Within r²SCAN+rVV10, Al5Mn6Si6 (Pmm2, #25) is found to have a largest atomic moment of 1.47 μB, a magnetisation of 0.17 T, a size of the spin polarisation at Fermi level of 100 % and a lead of parallel spins over the best other order of 7 meV per magnetic atom. Within r2SCAN, TiV2 (P6/mmm, #191) (remark: the magnetic order is undecided) is found to have a largest atomic moment of 0.45 μB, a magnetisation of 0.15 T, a size of the spin polarisation at Fermi level of 16 % and a lead of parallel spins over the best other order of 3 meV per magnetic atom. Within r²SCAN+U, β-MnO5Te2 is found to have a largest atomic moment of 4.25 μB, a magnetisation of 0.00 T and a lead of parallel spins over the best other order of -2 meV per magnetic atom. Within r2SCAN, MnN5SrTh2 (I4/mcm, #140) is found to have a largest atomic moment of 1.41 μB, a magnetisation of 0.00 T and a lead of parallel spins over the best other order of -15 meV per magnetic atom. Within r²SCAN+U, CaFeO12Sb4 (P-1, #2) is found to have a largest atomic moment of 3.57 μB, a magnetisation of 0.00 T and a lead of parallel spins over the best other order of -1 meV per magnetic atom. CuGe2O5 (Pmc21, #26) was studied in HSE06, where its largest atomic moment equals 0.77 μB, its magnetisation equals 0.00 T and its lead of parallel spins over the best other order equals -9 meV per magnetic atom. Within r2SCAN, Ni10O16Si3 (R-3m, #166) is found to have a largest atomic moment of 1.67 μB, a magnetisation of 0.00 T and a lead of parallel spins over the best other order of -91 meV per magnetic atom. Within r2SCAN, CaMgMn2O4 (Pmmn, #59) is found to have a largest atomic moment of 3.97 μB, a magnetisation of 0.00 T and a lead of parallel spins over the best other order of -84.6 meV per magnetic atom. FeGdO6PbTi (Pc, #7) was studied in r2SCAN, where its largest atomic moment equals 6.87 μB, its magnetisation equals 0.00 T and its lead of parallel spins over the best other order equals -13 meV per magnetic atom. MgTa3O8 (Immm) was studied in r2SCAN (remark: the magnetic order is undecided), where its largest atomic moment equals 0.16 μB, its magnetisation equals 0.08 T and its size of the spin polarisation at Fermi level equals 57 %. Within HSE06+D3, NaO2 (C2/c) is found to have a largest atomic moment of 0.31 μB and a magnetisation of 0.00 T. Within r2SCAN, Co2Mn (P-3m1, #164) is found to have a largest atomic moment of 3.41 μB, a magnetisation of 2.36 T, a size of the spin polarisation at Fermi level of 50 % and a lead of parallel spins over the best other order of 81 meV per magnetic atom.